First-principles data

crystal & symmetry & case & functional & net unpaired spin inside the atomic Voronoi polyhedron [electrons] \\
\hline
diamond cubic Si & Fd-3m & substitutional Ge atom adjacent to an interstitial C atom, charge -1, spin 1/2, about Cs symmetry, nucleus: Si with 1 C at 1.80 Å and 3 Si at 2.32 to 2.44 Å, 2.72 Å from the atom with the most spin & r2SCAN on HSE06 geometries & 0.016 \\
4H-SiC & - & O-for-C substitution adjacent to a Si-site vacancy, 4H polytype, charge 0, spin 1, on the hexagonal site of C and the quasi-cubic site of Si, about Cs symmetry, nucleus: Si with 4 C at 1.84 to 1.90 Å, 1.84 Å from the atom with the most spin, mean of 2 alike & PBEsol on HSE06 geometries & 0.020 \\